{"compound": "CaIrB", "space_group": "Cmce, no. 64", "method": "G0W0 from r2SCAN", "lifetime of electrons at 2 eV by G0W0 [fs]": 5.7, "inelastic mean free path of electrons at 2 eV by G0W0 [nm]": 2.08, "inelastic mean free path of electrons at 5 eV by G0W0 [nm]": 0.5, "lifetime of holes at 2 eV by G0W0 [fs]": 7.5, "inelastic mean free path of holes at 2 eV by G0W0 [nm]": 1.4}
{"compound": "OsGe2", "space_group": "C2/m, no. 12", "method": "G0W0 from r2SCAN", "lifetime of electrons at 2 eV by G0W0 [fs]": 16.4, "inelastic mean free path of electrons at 2 eV by G0W0 [nm]": 8.0, "inelastic mean free path of electrons at 5 eV by G0W0 [nm]": 2.5, "lifetime of holes at 2 eV by G0W0 [fs]": 19.6, "inelastic mean free path of holes at 2 eV by G0W0 [nm]": 6.4}